Simulation summary

| crystal | system | method | remark | change in the top electron barrier on going from the stoichiometric to the off-stoichiometric interface [eV] |
|---|---|---|---|---|
| a shorted capacitor of polar (Pca21) Hf0.5Zr0.5O2 (001) between Ti-ended TiN(111) electrodes | 8 cation planes thick, ordered alloy, rock-salt TiN strained to fit the film, abrupt single-domain model, polarization counted from cubic fluorite, with W in place of all the outermost cations and 1 O added for each outermost cation at its top interface, polarized away from the top interface | RPBE on r2SCAN+rVV10 geometries | not checked against measurements; the film became distorted at an interface; the reference film became distorted at an interface | 1.17 |
| a shorted capacitor of polar (Pca21) Hf0.5Zr0.5O2 (001) between W(110) electrodes | 8 cation planes thick, ordered alloy, bcc W strained to fit the film, abrupt single-domain model, polarization counted from cubic fluorite, with 1/2 O removed and 1/2 N added for each outermost cation at its top interface, polarized toward the top interface | RPBE on r2SCAN+rVV10 geometries | not checked against measurements | -0.70 |
| orthorhombic (Pca2_1) HfO2(111) ferroelectric capacitor with Ru(0001) electrodes at zero bias | 6 cation planes thick, hcp Ru strained to fit the film, abrupt single-domain model, polarization counted from cubic fluorite, with 1 O added for each outermost cation at its top interface, polarized away from the top interface | LDA on r2SCAN+rVV10 geometries | not checked against measurements | 0.75 |
| short-circuited metal-insulator-metal stack (metal: Pt(111), insulator: wurtzite AlN(0001)) | 8 cation planes thick, fcc Pt strained to fit the film, abrupt single-domain model, with 1/3 N added for each outermost cation at its top interface, polarized away from the top interface | r2SCAN+rVV10 | not checked against measurements; an electrode reconstructed; an electrode reconstructed in the reference capacitor | -0.88 |
| slab of Pca2_1 Hf0.5Zr0.5O2(001) in contact on both sides with the Si face of short-circuited CoSi2(001) electrodes | 8 cation planes thick, ordered alloy, fluorite-type CoSi2 strained to fit the film, abrupt single-domain model, polarization counted from cubic fluorite, with 1/2 O added for each outermost cation at its top interface, polarized away from the top interface | LDA on r2SCAN+rVV10 geometries | not checked against measurements; the electrode is strained by up to 5.1% | 0.91 |
| short-circuited RuAl(110)/Hf0.5Zr0.5O2(001)/RuAl(110) capacitor with a ferroelectric Pca2_1 film | 8 cation planes thick, ordered alloy, CsCl-type RuAl strained to fit the film, abrupt single-domain model, polarization counted from cubic fluorite, with 1/2 O removed and 1/2 N added for each outermost cation at its top interface, polarized toward the top interface | PBEsol on r2SCAN+rVV10 geometries | not checked against measurements | -0.02 |
| short-circuited metal-insulator-metal stack (metal: Mo(110), insulator: wurtzite Al0.67Sc0.33N(0001)) | 8 cation planes thick, ordered alloy with zigzag chains of the rarer cation, bcc Mo strained to fit the film, single domain, with Y in place of all the outermost cations at its top interface, polarized away from the top interface | RPBE on r2SCAN+rVV10 geometries | not checked against measurements; carriers spilled into the film in r2SCAN+rVV10, so barriers and fields reflect a pinned band edge, not the interface | -1.32 |
| orthorhombic (Pca2_1) ZrO2(001) ferroelectric capacitor with W(110) electrodes at zero bias | 8 cation planes thick, bcc W strained to fit the film, abrupt single-domain model, polarization counted from cubic fluorite, with 1/2 O removed and 1/2 N added for each outermost cation at its top interface, polarized away from the top interface | TASK on r2SCAN+rVV10 geometries | not checked against measurements | -0.12 |